Computed values

Crystal, Space group, measured, Method, ΔEf [eV atom⁻¹]
CsSnBi, Pnma, -, r²SCAN, -0.37
NaCl-type yttrium antimonide, -, formation enthalpy -50 kcal/mol (NaCl type), r2SCAN+rVV10, -1.41
hexagonal Au2Bi3, P6_3/mmc, -, r2SCAN+rVV10, 0.03
orthorhombic Cu2Be13Te14, P222_1, -, r2SCAN+rVV10, -0.39